Computed values

HSE06 predicts that a Mo vacancy in a stack of amorphous Al2O3 between Mo(110) electrodes with 6.2 more O per nm² (located in the electrode at a distance of 4.4 Å from interface #1, CN = 14 (Mo), areal concentration 8.9×10¹³ cm⁻²) (remark: one site in one model; a hybrid's energy for a metal is a doubtful reference; not checked against measurements) has a formation energy at the electrode's Fermi level (against bcc Mo) of 3.57 eV. r2SCAN gives interstitial-type H defect in an electrode/dielectric/electrode stack of Ru(0001) and amorphous Al₂O₃ (3.1 angstrom beneath interface no. 1 within the electrode, 10.5×10¹³ per square centimetre) (remark: one site in one model; not checked against measurements) a defect formation energy, E_F set by the metal electrode, μ from the total energy of the H₂ molecule of 0.31 eV. r2SCAN gives an O vacancy in a stack of amorphous HfO2 and amorphous SiO2 between TiN(001) electrodes with 1.7 more O per nm² (2.1 Å from the electrode's outer plane at interface 1 (with the amorphous HfO2), at a site bonded to 2 Hf + 1 Ti, 8.6×10¹³ per cm²) (remark: one site in one model; the defect moves or rebonds away from this site; not checked against measurements) a defect formation energy, E_F set by the metal electrode, μ from the total energy of the O₂ molecule of 6.23 eV, an O scavenging energy, site to electrode interstitial (negative if favorable) of 7.76 eV, a gettering energy of this site's O at pre-existing N vacancies in the electrode (negative = favorable) of 1.65 eV and an energy cost of taking O from this site to the nearer interface (negative = energy gain) of 1.54 eV. r2SCAN gives O-site N in TiN(111)/o-phase Hf₀.₅Zr₀.₅O₂/TiN(111) (at interface 1, 1.1 Å away from the last atomic plane of the electrode, bonded to 3×Ti and 1×Zr, 6.3×10¹³ cm⁻²) (remark: one site in one model; not checked against measurements) an E_f at the electrode's E_F (N₂ and O₂ molecule references) of 2.36 eV. PBEsol gives an O vacancy in a stack of orthorhombic Hf0.5Zr0.5O2 between W(001) electrodes with 6.0 more O per nm² (at interface 2, 1.4 Å away from the last atomic plane of the electrode, bonded to 1×Hf and 2×W, 7.5×10¹³ cm⁻²) (remark: one site in one model; the defect moves or rebonds away from this site; includes another atom's leaving its site; not checked against measurements) a defect formation energy, E_F set by the metal electrode, μ from the total energy of the O₂ molecule of 3.69 eV, an O scavenging energy, site to electrode interstitial (negative if favorable) of 3.35 eV and an energy cost of taking O from this site to the nearer interface (negative = energy gain) of 0.29 eV. LAK gives single missing O atom in a stack of amorphous SiO₂ between two TaN(001) electrodes with 4.0 further O atoms per nm² (at interface 1, 2.2 Å away from the last atomic plane of the electrode, bonded to 1×Si and 1×Ta, 8.0×10¹³ cm⁻²) (remark: one site in one model; not checked against measurements) a defect formation energy, E_F set by the metal electrode, μ from the total energy of the O₂ molecule of 6.13 eV and an energy cost of taking O from this site to the nearer interface (negative = energy gain) of 2.26 eV. LAK predicts that single missing O atom in a stack of monoclinic HfO₂(010) between two TiN(001) electrodes with 7.5 further O atoms per nm² (interface #1, 10.0 Å from the electrode's outermost atomic layer, in the monoclinic phase of HfO₂, CN = 3 (Hf), 9.4×10¹³/cm²) (remark: one site in one model; not checked against measurements) has a defect formation energy, E_F set by the metal electrode, μ from the total energy of the O₂ molecule of 6.25 eV, a scavenging reaction energy, this site's O to an inner N site of the electrode with the N pushed interface-ward or into the interface, negative if favorable of 5.68 eV, a gettering energy of this site's O at pre-existing N vacancies in the electrode (negative = favorable) of 1.07 eV and an energy cost of taking O from this site to the nearer interface (negative = energy gain) of 4.00 eV. r2SCAN gives a Ti vacancy in a stack of monoclinic HfO2(001) between Ti3AlC(001) electrodes (4.1 Å inside the electrode from interface 1, at a site bonded to 4 Al + 2 C, 7.5×10¹³ per cm²) (remark: one site in one model; far spins add noise; not checked against measurements) a formation energy at the electrode's Fermi level (against hcp Ti) of 3.22 eV. r2SCAN gives O_i in an a-HfO₂ stack with TaN(001) electrodes on both sides (2.1 Å from the outermost atomic plane of the electrode at interface 1, 8.0×10¹³ cm⁻²) (remark: one site in one model; not checked against measurements) a defect formation energy, E_F set by the metal electrode, μ from the total energy of the O₂ molecule of -5.30 eV. HSE06 predicts that oxygen vacancy in Ru(0001)/a-HfO₂/Ru(0001) stack (distance to the outermost electrode plane 5.2 Å, interface 2, in am-HfO₂, coordination 3 Hf, sheet density 10.5×10¹³ cm⁻²) (remark: one site in one model; includes a wider rearrangement of the stack; a lone defect's would differ; run without spin; not checked against measurements) has a defect formation energy, E_F set by the metal electrode, μ from the total energy of the O₂ molecule of 3.74 eV, an O scavenging energy, site to electrode interstitial (negative if favorable) of 4.81 eV and an energy cost of taking O from this site to the nearer interface (negative = energy gain) of 0.69 eV. HSE06 predicts that an oxygen vacancy in a stack of (010)-oriented monoclinic HfO₂ between two Mo(110) electrodes (interface #1, 6.2 Å from the electrode's outermost atomic layer, in the monoclinic phase of HfO₂, CN = 3 (Hf), 9.4×10¹³/cm²) (remark: one site in one model; only metastable here; not checked against measurements) has a defect formation energy, E_F set by the metal electrode, μ from the total energy of the O₂ molecule of 6.44 eV, an O scavenging energy, site to electrode interstitial (negative if favorable) of 5.96 eV and an energy cost of taking O from this site to the nearer interface (negative = energy gain) of 2.03 eV. HSE06 predicts that Al on Si's site in a stack of amorphous SiO2 between W(110) electrodes with 1.8 more O per nm² (9.5 Å from the electrode's outer plane at interface 1, in the amorphous SiO2, at a site bonded to 4 O, 8.8×10¹³ per cm²) (remark: one site in one model; a lone defect's would differ; a hybrid's energy for a metal is a doubtful reference; not checked against measurements) has a formation energy at the electrode's Fermi level (against fcc Al and Si) of 0.29 eV. LAK gives F interstitial in a stack of amorphous SiO₂ between two TiN(001) electrodes with 1.7 more O per nm² (2.0 Å from the outermost atomic plane of the electrode at interface 1, 8.6×10¹³ cm⁻²) (remark: one site in one model; not checked against measurements) a defect formation energy, E_F set by the metal electrode, μ from the total energy of the F₂ molecule of -4.81 eV. HSE06 gives single missing O atom in a stack of amorphous ZrO₂ between two TiN(001) electrodes with 5.2 further O atoms per nm² (at interface 1, 1.9 Å away from the last atomic plane of the electrode, bonded to 1×Ti and 2×Zr, 8.6×10¹³ cm⁻²) (remark: one site in one model; only metastable here; includes a wider rearrangement of the stack; not checked against measurements) a defect formation energy, E_F set by the metal electrode, μ from the total energy of the O₂ molecule of 5.50 eV, a scavenging reaction energy, this site's O to an inner N site of the electrode with the N pushed interface-ward or into the interface, negative if favorable of 5.33 eV, a gettering energy of this site's O at pre-existing N vacancies in the electrode (negative = favorable) of 1.16 eV and an energy cost of taking O from this site to the nearer interface (negative = energy gain) of 4.38 eV. HSE06 predicts that V_O in a TaC(001)/m-HfO₂(001)/TaC(001) stack (at interface 2, 2.1 Å away from the last atomic plane of the electrode, bonded to 2×Hf and 1×Ta, 7.5×10¹³ cm⁻²) (remark: one site in one model; includes another atom's leaving its site; not checked against measurements) has a defect formation energy, E_F set by the metal electrode, μ from the total energy of the O₂ molecule of 4.43 eV, an O scavenging energy, site to electrode interstitial (negative if favorable) of 5.91 eV, a gettering energy of this site's O at pre-existing C vacancies in the electrode (negative = favorable) of 2.13 eV and an energy cost of taking O from this site to the nearer interface (negative = energy gain) of -0.22 eV. r2SCAN predicts that H on O's site in a stack of amorphous SiO2 between Ru(0001) electrodes with 1.1 more O per nm² (10.3 Å from the electrode's outer plane at interface 1, in the amorphous SiO2, at a site bonded to 2 Si, 10.5×10¹³ per cm²) (remark: one site in one model; a lone defect's would differ; not checked against measurements) has an E_f at the electrode's E_F (H₂ and O₂ molecule references) of 6.28 eV. HSE06 predicts that interstitial O in a stack of monoclinic HfO2(010) between W(110) electrodes with 5.6 more O per nm² (9.7 Å from the electrode's outer plane at interface 1, in the monoclinic HfO2, 9.4×10¹³ per cm²) (remark: one site in one model; includes a wider rearrangement of the stack; a lone defect's would differ; only one void was searched; not checked against measurements) has a defect formation energy, E_F set by the metal electrode, μ from the total energy of the O₂ molecule of -1.05 eV. LAK gives substitutional H at the O site in an amorphous Al₂O₃ stack between W(110) electrodes with 6.2 extra O/nm² (at interface 1, 1.5 Å away from the last atomic plane of the electrode, bonded to 1×Al and 3×W, 8.8×10¹³ cm⁻²) (remark: one site in one model; the defect moves or rebonds away from this site; not checked against measurements) an E_f at the electrode's E_F (H₂ and O₂ molecule references) of 3.94 eV. PBEsol gives an oxygen vacancy in a stack of (010)-oriented monoclinic HfO₂ between two Pt(111) electrodes (at interface 1, 2.1 Å away from the last atomic plane of the electrode, bonded to 2×Hf and 1×Pt, 9.4×10¹³ cm⁻²) (remark: one site in one model; not checked against measurements) a defect formation energy, E_F set by the metal electrode, μ from the total energy of the O₂ molecule of 2.59 eV, an O scavenging energy, site to electrode interstitial (negative if favorable) of 3.68 eV and an energy cost of taking O from this site to the nearer interface (negative = energy gain) of 0.07 eV. PBEsol predicts that interstitial O in an Mo(110)-electroded amorphous SiO₂ stack with an areal O excess of 1.8 nm⁻² (1.2 Å from the outermost atomic plane of the electrode at interface 1, 8.9×10¹³ cm⁻²) (remark: one site in one model; not checked against measurements) has a defect formation energy, E_F set by the metal electrode, μ from the total energy of the O₂ molecule of -4.09 eV. LAK predicts that substitutional C_O in the a-Al₂O₃-based stack between TaN(001) electrodes, O excess 4.8 nm⁻² (at interface 1, 2.1 Å away from the last atomic plane of the electrode, bonded to 2×Al and 1×Ta, 8.0×10¹³ cm⁻²) (remark: one site in one model; not checked against measurements) has a ΔE_f at the electrode Fermi energy (reference states: graphite, O₂ molecule) of 6.76 eV. HSE06 gives substitutional Ti_Al in the a-Al₂O₃-based stack between TiN(001) electrodes, O excess 5.2 nm⁻² (at interface 1, 2.2 Å away from the last atomic plane of the electrode, bonded to 1×N and 5×O, 8.6×10¹³ cm⁻²) (remark: one site in one model; a hybrid's energy for a metal is a doubtful reference; not checked against measurements) a formation energy at the electrode's Fermi level (against hcp Ti and fcc Al) of -0.81 eV.